Calculated properties

In2AlP2As in No. 8 by DFT (PBEsol) → lowest optical-branch frequency at the BZ center (negative for an imaginary mode) 42.46 cm^-1
AgAuSn intermetallic in No. 216 by SevenNet-0 (machine-learned potential) → longitudinal acoustic velocity (polycrystalline average) 2.630 km s⁻¹, shear sound speed (polycrystalline) 0.409 km s⁻¹, Θ_D (elastic) 48.73 K
Pd2CuIn intermetallic in No. 123, on the lattice of Ag2CuIn by DFT (PBEsol) (remark: doubtful) → average Fermi velocity 4.562 10⁵ m/s
Pd2In in Fd-3m, on the lattice of Ni2In by OFR2 → average DOS within approximately ±0.2 eV of the Fermi level 0.591 states/eV per atom
ordered Sn0.125Si0.875 in No. 25, on the lattice of GeSi7 by HSE06 hybrid DFT → calculated bandgap 0.73 eV
RbTlBa2Br6 (rubidium thallium barium bromide) in No. 146 by AM05 → calculated bandgap 4.37 eV
La2Ag3AuSi4 (lanthanum silver gold silicide) in No. 21, at 3 GPa by r2SCAN+SOC → volume 19.1 A^3/atom
FeS (iron sulfide) in No. 129 by HSE06+D3(BJ) (remark: without LO-TO splitting) → highest-frequency Γ mode without LO–TO splitting 461 cm^-1